Simulation summary

Calculations on monoclinic Ag<sub>4</sub>Au<sub>2</sub>NiPt (Pm) ((1,1) superlattice) with v2-sregTM yield an electronic density of states near the Fermi level (within about 0.4 eV) of 0.555 states/eV per atom.